| formula | system | method | remark | energy of the transition state relative to the neutral passivated site alone and an electron at the conduction edge of Si [eV] |
|---|---|---|---|---|
| SiO2/Si(001) | Si dangling bond (backed by three Si, a model of the Pb1 centre) near the interface, 0.6 Å into the Si from interface 2, total charge -1, reaction: Si-H → bare Si + H in a nearby bond | r2SCAN meta-GGA | one path at one site in one model; more than one step, with one saddle converged; the same calculation in HSE06 missed its lab check | 2.81 |